Simulation summary

Q: What does r2SCAN+rVV10//rev-vdW-DF2 give for the reaction Ru(dmbd)(CO)3* → Ru(dmbd)(CO)2* + CO* on Ru(0001) precovered with 10.1 H per nm² (1.59 nm² cell, dmbd: 2,3-dimethylbutadiene) (remark: the same calculation in rev-vdW-DF2 missed its lab check on clean surfaces' barriers; the search may have missed a lower arrangement of the layer)?
A: The reaction barrier measured from the adsorbed reactant is 0.10 eV, the TS energy vs. gas-phase reactant is -3.54 eV and the change in transition-state energy from the clean surface, with both energies relative to the gas is 0.68 eV.

Task: estimate the r2SCAN+rVV10//rev-vdW-DF2 result for the surface reaction COH_ads → CO_ads + H_ads on single-crystal Co(0001) (remark: the same calculation in rev-vdW-DF2 missed its lab check).
Answer: reaction barrier measured from the adsorbed reactant 0.99 eV

Task: estimate the optB88-vdW//rev-vdW-DF2 result for the surface reaction SiF$_4$* → SiF$_3$* + F* on the Si-terminated MnP-type RhSi(011) surface (axes b < a < c) (remark: the same calculation in rev-vdW-DF2 missed its lab check).
Answer: reaction barrier measured from the adsorbed reactant 0.74 eV and TS energy vs. gas-phase reactant 0.42 eV

Q: What does RPBE//rev-vdW-DF2 give for the surface reaction CH$_3$O_ads → HCHO_ads + H_ads on single-crystal Rh(211)?
A: The reaction barrier measured from the adsorbed reactant is 0.74 eV.

Task: estimate the rev-vdW-DF2 result for the reaction HCl* → Cl* + H* on Ni/Si-terminated NiSi(111) precovered with 2.6 Si per nm² (surface cell area 1.16 nm²) (remark: this method missed its lab check on clean surfaces' barriers).
Answer: reaction barrier measured from the adsorbed reactant 0.15 eV, E$_{TS}$ − E(separately adsorbed products) 1.47 eV, TS energy vs. gas-phase reactant -0.11 eV and change in transition-state energy from the clean surface, with both energies relative to the gas 0.12 eV

Q: What does r2SCAN+rVV10//rev-vdW-DF2 give for the reaction Al(CH3CH(CH2)CH3)2(EtCp)* → Al(CH3CH(CH2)CH3)(EtCp)* + CH3CH(CH2)CH3* on Al/Ir-terminated IrAl(110) (remark: the same calculation in rev-vdW-DF2 missed its lab check; only an estimate, as no saddle converged)?
A: The reaction barrier measured from the adsorbed reactant is 0.56 eV and the TS energy vs. gas-phase reactant is -3.40 eV.

Task: estimate the rev-vdW-DF2 result for the dissociation of adsorbed CHNH into adsorbed CNH and H on Mo/Si-terminated tetragonal MoSi$_2$(110) (remark: this method missed its lab check; a much lower path may exist).
Answer: reaction barrier measured from the adsorbed reactant 1.59 eV

Q: What does optB88-vdW//rev-vdW-DF2 give for the surface step [AlH$_2$(acac)]_ads → [AlH$_2$]_ads + [acac]_ads on the Al/Rh-terminated (110) facet of RhAl (acac: acetylacetonate) (remark: the same calculation in rev-vdW-DF2 missed its lab check; the barrier may be too low, as DFT didn't follow the whole path)?
A: The reaction barrier measured from the adsorbed reactant is 3.54 eV and the TS energy vs. gas-phase reactant is 0.47 eV.